First-principles data

Compound & Symmetry & System & Theory & Remark & Result \\
\hline
AlGaAs$_2$ (010) & Cm & film 7.9 angstroms in thickness & DFT-r2SCAN & doubtful: it includes the strain energy of another functional's geometry & surface energy 0.70 J/m2 \\
Ti$_3$VCN & Imm2 & - & PET-OMAD-S (machine-learned potential) & without LO-TO splitting & highest zone-center phonon frequency 720 cm-1 \\
Mg$_4$Se$_3$Te & Cm & neutral missing Mg atom (site 2 of 4), 32-atom supercell, elemental reference states & DFT (LDA) & doubtful: it includes the strain energy of another functional's geometry & formation energy 4.01 eV \\
Pb$_5$S$_4$Se (11-20) & R-3m & film 8.4 angstroms in thickness & DFT-PBE & - & computed smallest direct gap 1.310 eV \\
PtTe2 & P-3m1 & neutral O interstitial, 27-atom cell, Pt-rich & MACE-MPA-0 (machine-learned potential) & doubtful: it includes the strain energy of another functional's geometry & formation energy 0.21 eV \\
Cu$_3$Ag & P4/mmm & with -2% equibiaxial strain applied parallel to (001) & DFT-PBEsol & - & lattice constant a 3.632 Å; lattice constant c 3.804 Å \\
YAl$_3$O$_6$ & R3 & - & HSE06@PBE & - & computed widest gap near the Fermi level 7.116 eV; computed gap between filled and empty levels 7.116 eV \\
PtPdGeSi & P2$_1$/m & substitutional Ga on the Ge site, 1 out of 8 & r2SCAN+rVV10 & doubtful: it includes the strain energy of another functional's geometry & substitution energy -0.69 eV \\